Computed values

orthorhombic KNa₂H₃ (Immm) by DFT-LDA (remark: doubtful) -> mean electron mass 0.49 electron masses
WNi3In2 (P4/mmm) by TPSS -> theoretical band gap 0.00 eV
trigonal AlGeSb (P-3m1) by r2SCAN meta-GGA -> density of states within about 0.2 eV of the Fermi level 0.060 states/eV per atom
tetragonal Li₄TiS₄ (I-42m) by r2SCAN meta-GGA -> lowest optical phonon at the zone centre (negative if imaginary) 118.6 cm⁻¹
tetragonal Cs₂MoOBr₅ (I4mm), -3% (001) biaxial strain by HSE06 hybrid DFT -> lowest optical phonon at the zone centre (negative if imaginary) 15.18 cm⁻¹
tetragonal AgZnPO₄ (I-4), -1.6% (001) biaxial strain by r2SCAN+D3(BJ) (remark: without LO-TO splitting) -> top optical phonon 1028 cm⁻¹
orthorhombic Ge₃Pb₂C₃ (Fmm2) by DFT (PBEsol) -> bulk modulus 101 GPa
rhombohedral Mg₂Pb₃S₃Se₂ (R-3m), +2% (10-10) biaxial strain by DFT (PBEsol) -> volume 24.0 Å³ per atom
cubic Cs₂NaInH₆ (Fm-3m) by TPSSh -> theoretical smallest direct gap 2.704 eV
orthorhombic SiGe₃ (Imm2) by HSE06 hybrid DFT -> energy of formation 0.03 eV per atom
orthorhombic ZrGe₂C₃ (Imm2) by vdW-DF2 (remark: doubtful: it includes the strain energy of another functional's geometry) -> energy of formation 0.36 eV per atom
Y2CrN (R-3m) by HSE06 hybrid DFT -> net moment 0.81 μB per atom
TiCu (P21/m), on the lattice of TiPt by HSE06 hybrid DFT -> density of states within about 0.2 eV of the Fermi level 0.593 states/eV per atom, spin polarisation near the Fermi level -2.95 %, largest spin moment on one atom 1.043 μB
monoclinic Sr₅MgSe₄S₂ (C2/m) by HSE06 hybrid DFT -> theoretical band gap 3.29 eV
Ge4P5N3 (R3) by HSE06 hybrid DFT -> theoretical band gap 0.00 eV
orthorhombic Ga₂STe₂ (Imm2) by r2SCAN meta-GGA -> longest distance from Te to its first shell of neighbours 2.669 Å
orthorhombic SrCaCdAsSb (Cmc2₁), +2% uniaxial strain parallel to [100] by DFT (PBEsol) -> volume 28.6 Å³ per atom
PbCdSn2S4 (C2/m) by DFT (PBEsol) -> volume 23.4 Å³ per atom
trigonal TiSnPtSe₆ (P3m1) by rVV10 (remark: without LO-TO splitting) -> top optical phonon 250 cm⁻¹
trigonal RuCo₂Ag (P3m1) by optB86b-vdW -> theoretical band gap 0.00 eV
tetragonal SrAg₂GaGe (I4mm) by HSE06 hybrid DFT -> density of states within about 0.2 eV of the Fermi level 0.326 states/eV per atom
tetragonal TaPd₄ (I4/m) by DFT-LDA -> density of states within about 0.2 eV of the Fermi level 0.825 states/eV per atom
Cu2CoCrO4 (C2/m), +2.4% biaxial strain in the (001) plane by PET-OMat-S (machine-learned potential) -> volume 11.2 Å³ per atom
Rh2ZnGe (P4/mmm) by HSE06 hybrid DFT -> energy of formation -0.67 eV per atom
rhombohedral Hf₃S (R-3c) by rev-vdW-DF2 -> volume 20.6 Å³ per atom
ScSnSbTe4 (R3m) by DFT-LDA -> hole mass (harmonic mean over directions) 0.958 m_e
Nb6Cr (C2/m) by HSE12s -> theoretical band gap 0.00 eV
PdNiO2 (R-3m), +0.5% biaxial strain in the (0001) plane by MACE-MPA-0 (machine-learned potential) (remark: without LO-TO splitting) -> top optical phonon 524 cm⁻¹
Mg4Au4GaHg3 (P-43m) by DFT (PBEsol) -> energy of formation -0.32 eV per atom
monoclinic In₄SSeTe₄ (Pm) by r2SCAN+D3(BJ) -> energy of formation -0.46 eV per atom
rhombohedral GaAl₃N₄ (R-3m), -0.75% uniaxial strain parallel to [1-100] by PET-OMat-S (machine-learned potential) -> volume 8.7 Å³ per atom
tetragonal MgInAlTe₄ (I-4), -1% uniaxial strain parallel to [100] by r2SCAN meta-GGA (remark: without LO-TO splitting) -> top optical phonon 320 cm⁻¹